{"compound": "amorphous SiO2 with 4.1 OH per nm²", "system": "tris(acetylacetonato)ruthenium adsorbed on a full inhibitor layer of acetic acid (bound by AcOH + OH* → C2H3O2* + H2O; 3.4 per nm²), 1.45 nm² cell", "method": "rev-vdW-DF2//r2SCAN+rVV10", "remark": "not checked against measurements; crowded by its periodic images; one patch of a glass that a learned potential made; the slab has a lower form", "non-dissociative adsorption energy (negative if bound) [eV]": -1.08}
{"compound": "amorphous Si₃N₄ with surface densities of 4.3 NH₂ and 4.3 NH per nm²", "system": "tetrakis(dimethylamido)titanium adsorbed on a full inhibitor layer of acetylacetone (enol) (bound by Hacac + NH2* → C5H7O2* + NH3; 3.4 per nm²), less one molecule per cell,, 1.16 nm² cell", "method": "optB88-vdW//r2SCAN+rVV10", "remark": "not checked against measurements; one patch of a glass that a learned potential made; the slab has a lower form", "non-dissociative adsorption energy (negative if bound) [eV]": -0.79}
{"compound": "clean Ru(0001)", "system": "(cyclopentadienyl)trimethoxohafnium adsorbed on a full inhibitor layer of butanethiol (bound by BuSH → C4H9S* + ½ H2; 5.7 per nm²), less one molecule per cell,, 1.57 nm² cell", "method": "r2SCAN+rVV10", "remark": "not checked against measurements", "non-dissociative adsorption energy (negative if bound) [eV]": -0.73}
{"compound": "clean W(110)", "system": "tetrakis(dimethylamido)hafnium adsorbed on a full inhibitor layer of butylamine (bound by BuNH2 → C4H10N* + ½ H2; 6.1 per nm²), 1.48 nm² cell", "method": "r2SCAN+rVV10", "remark": "not checked against measurements", "non-dissociative adsorption energy (negative if bound) [eV]": -0.60}